DFT results

| formula | symmetry | case | functional | result |
|---|---|---|---|---|
| Ti2Fe3As2 | R3m | - | r2SCAN+rVV10 | formation energy -0.41 eV/atom |
| IrCu3 | P63/mmc | - | DFT-PBEsol | compression modulus 212 GPa |
| Pd2TeSe6 | P-31m | (0001) surface, 19.4 Å film | DFT (LDA) | D(E) averaged from about 0.2 eV below to about 0.2 eV above EF 0.403 states/eV per atom |
| Mn2IrSi | F-43m | - | DFT (LDA) | D(E) averaged from about 0.4 eV below to about 0.4 eV above EF 0.685 states/eV per atom; spin polarisation near the Fermi level 73.86 %; largest atomic spin magnetic moment 2.833 Bohr magnetons |